With GGA-PBE, we obtain for GaAlN2 (P3m1) (+3% biaxial strain in the (0001) plane) (remark: doubtful: it includes the strain energy of another functional's geometry) an E(ε) − E(0) of 8.321 meV per atom.
Calculations on VTa2NbO8 (Cmm2) (+2% biaxial strain in the (001) plane) with SevenNet-0 (machine-learned potential) yield an E(ε) − E(0) of 7.523 meV per atom and a half-trace of the in-plane stress tensor (compression negative) of 4.971 GPa.
With GGA-PBEsol, we obtain for ordered CdS0.5Te0.5 (Cm) (+3% biaxial strain in the (010) plane) an E(ε) − E(0) of 11.60 meV per atom and a half-trace of the in-plane stress tensor (compression negative) of 2.236 GPa.
With MACE-MPA-0 (machine-learned potential), we obtain for In5GaAlN7 (R3m) (-2.4% biaxial strain in the (0001) plane) an E(ε) − E(0) of 13.18 meV per atom and a half-trace of the in-plane stress tensor (compression negative) of -6.130 GPa.
With SevenNet-0 (machine-learned potential), we obtain for KB2C6 (Amm2) (+1% uniaxial strain along [010]) an E(ε) − E(0) of 1.349 meV per atom and a σ_uniaxial (tensile > 0) of 3.103 GPa.
With GGA-PBE, we obtain for Zn3P2O8 (C2/c) (+2.4% uniaxial strain along [010], other dimensions held) an E(ε) − E(0) of 2.005 meV per atom and a σ_uniaxial (tensile > 0) of 2.429 GPa.
With PW91, we obtain for a nanosheet of GeSSe (+2% biaxial strain in its plane) an E(ε) − E(0) of 8.015 meV per atom and an average in-plane stress (tensile positive) of 1.798 N/m.
With PBEsol+D3(BJ), we obtain for CuInC2O6 (R-3) (+0.75% biaxial strain in the (0001) plane) an E(ε) − E(0) of 0.688 meV per atom and a half-trace of the in-plane stress tensor (compression negative) of 1.411 GPa.
Calculations on NaLiNb2O6 (R3) (+3% biaxial strain in the (11-20) plane) with PET-OMat-S (machine-learned potential) yield an E(ε) − E(0) of 6.628 meV per atom and a half-trace of the in-plane stress tensor (compression negative) of 2.257 GPa.
Calculations on Al2NP (R3m) (+1.12% shear strain between [0001] and [1-100]) with MACE-MPA-0+D3(BJ) (machine-learned potential) yield an E(ε) − E(0) of 0.298 meV per atom and a tangential stress of 0.581 GPa.
With GGA-PBEsol, we obtain for ordered In0.625Al0.375P0.875As0.125 (Cm) (-3% biaxial strain in the (001) plane) an E(ε) − E(0) of 14.10 meV per atom and a half-trace of the in-plane stress tensor (compression negative) of -3.258 GPa.
With GGA-PBE, we obtain for HfSnSi2O8 (I-4m2) (-2.4% biaxial strain in the (001) plane) an E(ε) − E(0) of 14.74 meV per atom and a half-trace of the in-plane stress tensor (compression negative) of -9.035 GPa.